Calculated properties

HfNb3O8 (space group Immm, #71) / MACE-MPA-0 (machine-learned potential) / shear modulus (Hill average) 75.32 GPa / Young's modulus (Hill average) 203.2 GPa / Poisson's ratio (Hill average) 0.349 / longitudinal speed of sound in a polycrystal 7.053 km/s / transverse speed of sound in a polycrystal 3.397 km/s / elastic Debye temperature 491.1 K